Calculated properties

Formula & Case & Method & Remark & Energy relative to the same capacitor with a polar film [meV per formula unit] & Part of the energy relative to the polar capacitor that comes from the two interfaces and the field [J/m²] \\
\hline
Pt(110)/P21/c-HfO2(001)/Pt(110) heterostructure in short circuit & 8 cation planes, clamped to the polar-phase lattice, diad axis a along the polar phase's long axis, fcc platinum electrodes lattice-matched to the film, ideally abrupt, monodomain & LDA on r2SCAN+rVV10 geometries & not checked against measurements; the electrode is strained by up to 6.2%; an electrode reconstructed; an electrode reconstructed in the reference capacitor & -28 & 0.17 \\